Calculated properties

crystal & symmetry & system & functional & theoretical band-gap energy [eV] \\
\hline
orthorhombic Nb2Co3Ag & Ama2 & - & HSE & 0.00 \\
MoRu2 & P63/mmc & (0001) surface, 6.5 Å film & DFT-LDA & 0.00 \\
tetragonal CaNi2In2 & I4/mmm & (100) slab, 8.6 Å thick film & r²SCAN & 0.00 \\
orthorhombic Mg3HgSe2Te2 & Amm2 & - & B1WC & 1.75 \\
TiCo2P2 & P-3m1 & - & PBEsol+DMFT & 0.00 \\
GeGaBiS & P3m1 & - & HSE06+D3 & 0.35 \\
orthorhombic Au5Cu & Cmmm & - & HSE12s & 0.00 \\
LaYAu4 & - & film with its surfaces parallel to the (101) planes, ~10 Å thick, outermost Au replaced by Ag & r²SCAN & 0.00 \\